## Si(110) with each top-layer Si atom bearing one H, reaction Si-H* + HfCl4 → Si-HfCl3* + HCl (ligand exchange on a hydrogen-ended surface), 1.25 nm² cell
r2SCAN+rVV10 results
d_Hf-Si (new bond, final state): 2.67 Å